Calculated properties

formula & system & theory & remark & result \\
\hline
low-cristobalite SiO2 (101) facet terminated by single silanols at 4.9/nm² & C atom (in C4H12NO3Si; bonded to 3 H and N; one of 2 alike) of the adsorbed product of the step O-SiMe2(NMe2)* + O3 → O-SiMe(NMe2)(CH2-OOOH)* (earlier: SiMe2(NMe2)2 binds at O-H and loses NMe2 as HNMe2), θ = 0.61 nm⁻² & r²SCAN on r²SCAN+rVV10 geometries & the product may have lower forms & Bader charge on C in the ground state 0.38 e; final-state Bader charge of C, including the core-hole charge -0.78 e; Bader electrons gained by the adsorbate upon core-hole creation (overestimates the charge transfer) 0.08; range (max − min) of C 1s shifts over like atoms in the initial-state approximation 0.22 eV \\
clean Cu(111) surface & C atom (bonded to 3 H and C; one of 2 alike) of intact adsorbed iPrOH, θ = 1.14 nm⁻² & r²SCAN on r²SCAN+rVV10 geometries & the hole is probably overscreened in this small cell & final-state Bader charge of C, including the core-hole charge -1.10 e; Bader electrons gained by the adsorbate upon core-hole creation (overestimates the charge transfer) 0.29 \\
clean Mo(110) surface & C atom (bonded to H and 2 C, and to Mo of the surface; one of 2 alike) of intact adsorbed RuCp2, θ = 0.89 nm⁻² & r²SCAN on r²SCAN+rVV10 geometries & partly dissociated, with a bond stretched by over 18% & Bader charge on C in the ground state -0.29 e; final-state Bader charge of C, including the core-hole charge -1.28 e; Bader electrons gained by the adsorbate upon core-hole creation (overestimates the charge transfer) 0.83 \\
clean Rh(111) surface & C atom (in C2H5Zn; bonded to 3 H and C) of reacted ZnEt2 (split into C2H5Zn (on Rh) and C2H5 (on Rh)), θ = 1.01 nm⁻² & r²SCAN on r²SCAN+rVV10 geometries & other products may be lower; the hole is probably overscreened in this small cell; a charge-transfer final state, so the main line may lie higher & final-state Bader charge of C, including the core-hole charge -1.10 e; Bader electrons gained by the adsorbate upon core-hole creation (overestimates the charge transfer) 0.57 \\
clean W(110) surface & C atom (in CO; bonded to O, and to 3 W of the surface) of the adsorbed product of the step Ru(dmbd)(CO)3 → Ru(dmbd)(CO)2* + CO* (dmbd = 2,3-dimethylbutadiene), θ = 0.88 nm⁻² & r²SCAN on r²SCAN+rVV10 geometries & the product may have lower forms & Bader charge on C in the ground state 0.07 e; final-state Bader charge of C, including the core-hole charge -0.55 e; Bader electrons gained by the adsorbate upon core-hole creation (overestimates the charge transfer) 1.10 \\
amorphous Al2O3 surface with OH at an areal density of 7.2 nm⁻² & C atom (bonded to 2 H and 2 C; one of 2 alike) of intact adsorbed BuNH2, θ = 0.90 nm⁻² & r²SCAN on r²SCAN+rVV10 geometries & one small patch, and a learned potential made the glass; the surface is metastable, as it has a lower form & Bader charge on C in the ground state 0.02 e; final-state Bader charge of C, including the core-hole charge -1.07 e; Bader electrons gained by the adsorbate upon core-hole creation (overestimates the charge transfer) 0.07; range (max − min) of C 1s shifts over like atoms in the initial-state approximation 0.22 eV \\
diamond-cubic germanium & pair made of a substitutional Sb dopant and a substitutional C dopant, at the measured lattice, charge +1, atom: C with 3 Ge at 2.10 Å and 1 Sb at 2.27 Å, part of the defect & r2SCAN & - & ground-state Bader charge of C -1.15 e \\
TiN(111)/Hf0.5Zr0.5O2 (orthorhombic)/TiN(111) + 5.6 O/nm² & added C atom (bonded to 3 Ti at 2.08 to 2.21 Å and 2 Hf at 2.12 to 2.24 Å; 1.4 Å outside the electrode's outer plane that the polarization points towards) at C on O's site (1.4 Å outside the electrode's outer plane that the polarization points towards) in a stack & r2SCAN & one small model of the interface; the oxide has a head-to-head domain wall & Bader charge on C in the ground state -2.01 e \\
ZrO2(-111) (monoclinic, clean surface) & C atom (in C2H3O2; bonded to 2 O and C) of reacted acetic acid (split into C2H3O2 (on Zr) and H (on O)), θ = 0.75 nm⁻² & r²SCAN on r²SCAN+rVV10 geometries & other products may be lower & Bader charge on C in the ground state 1.65 e \\
hydroxylated monoclinic HfO2(-111) surface (2.3 terminal OH/nm², 2.3 bridging OH/nm²) & C atom (bonded to 2 H, C and Si) of intact adsorbed (3-aminopropyl)triethoxysilane, θ = 0.76 nm⁻² & r²SCAN on r²SCAN+rVV10 geometries & partly dissociated, with a bond stretched by over 18%; a bond of the surface opens & Bader charge on C in the ground state -0.54 e; final-state Bader charge of C, including the core-hole charge -1.29 e; Bader electrons gained by the adsorbate upon core-hole creation (overestimates the charge transfer) 0.14 \\
clean GaN(10-10) slab & C atom (bonded to 3 H and C) of intact adsorbed EtOH, θ = 1.01 nm⁻² & r²SCAN on r²SCAN+rVV10 geometries & at best metastable, as a reacted form is lower & Bader charge on C in the ground state 0.04 e; final-state Bader charge of C, including the core-hole charge -1.11 e; Bader electrons gained by the adsorbate upon core-hole creation (overestimates the charge transfer) 0.13 \\
clean AlN(10-10) slab & C atom (bonded to H and 2 O, and to N of the surface) of intact adsorbed HCOOH, θ = 1.08 nm⁻² & r²SCAN on r²SCAN+rVV10 geometries & at best metastable, as a reacted form is lower & Bader charge on C in the ground state 1.38 e; final-state Bader charge of C, including the core-hole charge 0.25 e; Bader electrons gained by the adsorbate upon core-hole creation (overestimates the charge transfer) 0.64 \\